I-42d CuAlS2(110) on F-43m BeSe(110) by r2SCAN+rVV10 → ideal work of separation (W_sep) 1.44 J m⁻², shortest distance across the interface 2.06 Å, interface dipole 0.0715 eV
Pm-3m TmAu(100) on P42/mnm SnO2(100), fit 2 by r2SCAN+rVV10 (remark: this method failed a lab check: work of separation) → ideal work of separation (W_sep) 5.04 J m⁻²
Cmc21 WP2(111) on Cmc21 MoP2(111), fit 2 by r2SCAN+rVV10 → ideal work of separation (W_sep) 3.94 J m⁻², shortest distance across the interface 2.48 Å, contact potential across the interface -0.217 eV
Fm-3m Rh2P(100) on Fm-3m MgO(100) by r2SCAN+rVV10 (remark: this method failed a lab check: work of separation) → ideal work of separation (W_sep) 1.43 J m⁻²
NaCl (100) on Rb2HgO2 (001) by r2SCAN+rVV10 → ideal work of separation (W_sep) 0.299 J m⁻², shortest distance across the interface 3.15 Å, interface dipole 1.12 eV
Al (100) on CaSnF6 (01-12) by r2SCAN+rVV10 (remark: this method failed a lab check: work of separation) → ideal work of separation (W_sep) 0.275 J m⁻²
WC (10-11) on ZrTe (10-11), fit 2 by r2SCAN+rVV10 → ideal work of separation (W_sep) 3.07 J m⁻², shortest distance across the interface 2.35 Å, contact potential across the interface 0.479 eV
PbF2 (111) on cubic CdSe (111)A, fit 4 by r2SCAN+rVV10 → ideal work of separation (W_sep) 0.644 J m⁻², shortest distance across the interface 2.32 Å, interface dipole -0.477 eV
Pm-3m ScPd3(110) on F-43m ZnS(110) by r2SCAN+rVV10 (remark: this method failed a lab check: work of separation) → ideal work of separation (W_sep) 2.06 J m⁻²
K (110) on NiSi (001) by r2SCAN+rVV10 → ideal work of separation (W_sep) 1.15 J m⁻², shortest distance across the interface 2.98 Å, contact potential across the interface -2.17 eV
ZrSi2 (010) on SrO (100) by r2SCAN+rVV10 (remark: this method failed a lab check: work of separation) → ideal work of separation (W_sep) 2.25 J m⁻²
t-HfO2 (001) on polar orthorhombic ZrO2 (100) by r2SCAN+rVV10 → ideal work of separation (W_sep) 3.54 J m⁻², shortest distance across the interface 2.14 Å, interface dipole 0.401 eV
ZnSe (110) on Ga2AsP (100) [zincblende (110)] by r2SCAN+rVV10 → ideal work of separation (W_sep) 1.54 J m⁻², shortest distance across the interface 2.32 Å, interface dipole -0.0608 eV
Im-3m Ta(110) on Fm-3m TaC(100) by r2SCAN+rVV10 → ideal work of separation (W_sep) 4.42 J m⁻², shortest distance across the interface 2.18 Å, contact potential across the interface 1.36 eV
cubic C (100) on ScAlN2 (010) [wurtzite (10-10)] by r2SCAN+rVV10 → ideal work of separation (W_sep) 2.70 J m⁻², shortest distance across the interface 1.53 Å, interface dipole 3.49 eV
RbCl (100) on InBr (010) by r2SCAN+rVV10 → ideal work of separation (W_sep) 0.235 J m⁻², shortest distance across the interface 3.40 Å, interface dipole -0.487 eV
BaF2 (110) on Ag2SiO3 (011) by r2SCAN+rVV10 → ideal work of separation (W_sep) 1.01 J m⁻², shortest distance across the interface 2.23 Å, interface dipole -0.809 eV
CaTiO3 (010) on K2HgO2 (001) by r2SCAN+rVV10 → ideal work of separation (W_sep) 1.60 J m⁻², shortest distance across the interface 2.17 Å, interface dipole 4.29 eV
Fd-3m Ge(110) on Pnma La2TiO5(001) by r2SCAN+rVV10 → ideal work of separation (W_sep) 1.39 J m⁻², shortest distance across the interface 1.91 Å, interface dipole 1.97 eV
In2O3 (110) on BeS (110) by r2SCAN+rVV10 → ideal work of separation (W_sep) 2.15 J m⁻², shortest distance across the interface 1.57 Å, interface dipole -2.17 eV
P63/mmc Sr(10-11) on Fm-3m CaO(100) by r2SCAN+rVV10 (remark: this method failed a lab check: work of separation) → ideal work of separation (W_sep) 0.435 J m⁻²
LaS (100) on Ag (100) by r2SCAN+rVV10 → ideal work of separation (W_sep) 1.31 J m⁻², shortest distance across the interface 3.41 Å, contact potential across the interface -2.25 eV
SrF2 (110) on ferroelectric orthorhombic HfO2 (110), fit 2 by r2SCAN+rVV10 → ideal work of separation (W_sep) 1.39 J m⁻², shortest distance across the interface 2.06 Å, interface dipole -1.34 eV
BeO (0001)A on MnTiO3 (0001), fit 2 by r2SCAN+rVV10 → ideal work of separation (W_sep) 2.87 J m⁻², shortest distance across the interface 1.77 Å, interface dipole 1.06 eV